[r2SCAN] V2AlC in P63/mmc, Li migration by the vacancy mechanism, on Al's site, paired with a vacancy of Al: magnetic moment of Li (at the transition state) = 0 μB, relaxation volume (at the transition state) = 2.4 Å³, shortest Li-V distance (at the transition state) = 2.74 Å, shortest Li-Al distance (at the transition state) = 2.79 Å
[r2SCAN] trigonal Al3Ni2 in P-3m1, #164, vacancy-assisted Li migration, replacing nickel, with a nickel-site vacancy as its partner: magnetic moment of Li (at the transition state) = 0 μB, relaxation volume (at the transition state) = 5.5 Å³, shortest Li-Al distance (at the transition state) = 2.42 Å, shortest Li-Ni distance (at the transition state) = 2.65 Å